Calculated properties

formula; system; functional; remark; result
the transition state of the gas-phase ligand exchange TaH(CH3)2Cl2 + BH3 → TaH2(CH3)Cl2 + BH2CH3; singlet path, step 2 of 2; ωB97X-D3(BJ); -; "magnitude of the imaginary frequency 189 cm-1; Ta-B distance (additional bond between the two reactants) 2.26 Å; Ta-B Mayer bond order (additional bond between the two reactants) 0.54; Ta-H distance (additional bond between the two reactants) 2.10 Å; Ta-H Mayer bond order (additional bond between the two reactants) 0.25; total Hirshfeld charge on the first reactant's atoms 0.13 e"
outward diffusion of F at the stepped Rh(211) surface; the most weakly bound atom of an adsorbed layer of 5.6 F atoms/nm² (4 per cell), with the others left on the surface, from its most stable site up to 2.15 Å deep to that on the surface; r2SCAN+rVV10 + harmonic transition-state theory on rescaled rev-vdW-DF2 geometries and vibrations; "not checked against measurements; the slab may have a lower magnetic state; metastable, as a structure with a displaced host atom lies lower; the saddle leads to a state with a displaced host atom; almost no barrier, so only a formal rate"; "log10 of the rate constant in s⁻¹ (200 °C) 13.0; log10 of the rate constant in s⁻¹ (300 °C) 13.0; log10 of the rate constant in s⁻¹ (400 °C) 13.0"
wurtzite GaN with Ca on 25% of the cation sites and Nb on 12.5% of the cation sites; stress-free, one quasi-random Ga30Ca12Nb6N48 cell, single domain; GGA-PBEsol; the same calculation in r2SCAN+rVV10 missed its lab check; "piezoelectric constant d31 -4.4 pm/V; piezoelectric constant d15 -8.4 pm/V"
a free-standing (001) film of 2 cation layers cut from tetragonal (P42/nmc) HfO2; indexed on a 3.6 × 3.6 × 5.2 Å cell, with 2 H2O taken up on each face per 25 Å² cell; r2SCAN+rVV10; "not checked against measurements; it may have no barrier to the lower form; sensitive to the arrangement of H; only metastable"; change from the bulk in the spacing between cation layers 1 and 2 (counted from the face with the higher vacuum level) -1.5 %
bilayer of BiTeCl (Te-Bi-Cl from the bottom) in AbC CbA stacking; stacking written from the bottom layer up, anion sites capitalized; LDA; not checked against measurements; "energy relative to AbC AcB stacking 72.55 meV per unit cell; interlayer spacing between the facing atomic planes 3.689 Å; electrostatic potential step (vacuum above minus below) -1744.7 mV"
nitrided SiO2 on Si(001); Si dangling bond (backed by three Si, a centre of the Pb family) near the interface, 1.0 Å into the Si from interface 1, total charge 0, reaction: Si• + H2 → Si-H + H; HISS; "one path at one site in one model; the same calculation in HSE06 missed its lab check"; reaction energy from separated reactants to separated products 1.25 eV
gaseous Hf(OMe)4(py); name: tetramethoxo(pyridine)hafnium; G0W0@ωB97X-D3(BJ)//ωB97X-D3(BJ); not checked against measurements; "binding energy of occupied level 19 (counted from the highest, with levels of like energy grouped) 18.2 eV; binding energy of occupied level 20 (counted from the highest, with levels of like energy grouped) 21.1 eV; binding energy of occupied level 21 (counted from the highest, with levels of like energy grouped) 21.2 eV; binding energy of occupied level 22 (counted from the highest, with levels of like energy grouped) 24.6 eV; binding energy of occupied level 23 (counted from the highest, with levels of like energy grouped) 25.7 eV; binding energy of occupied level 24 (counted from the highest, with levels of like energy grouped) 29.3 eV"
c-SrTiO3:Nb (Pm-3m) with Nb_Ti on 12.5% of Ti sites, 2.1×10²¹ cm⁻³; neutral dopants arranged periodically, fixed undoped r2SCAN cell, without spin-orbit interaction; LAK on r2SCAN geometries; "the same calculation in HSE06 missed its lab check; forms that distort the whole host were lower"; "optical effective mass (undoped host with as many electrons in rigid bands) 0.818 m_e; unscreened plasma energy (undoped host with as many electrons in rigid bands) 1.88 eV"